crystal; symmetry; case; method; formation energy from the elements [eV per atom]
triclinic Zn2Si2PSb2As; P1, No. 1; 50% unlike-species pairs, P1 ordering; PET-MAD-S 1.6 (machine-learned potential); -0.1